Calculations on Li₅HF₄ (R-3m, No. 166) with DFT-r2SCAN yield a ΔE_f of -2.6 eV per atom.
With r²SCAN+D3(BJ)-ATM, we obtain for Ta2Hf5 (I4/mmm) a ΔE_f of 0.1 eV per atom.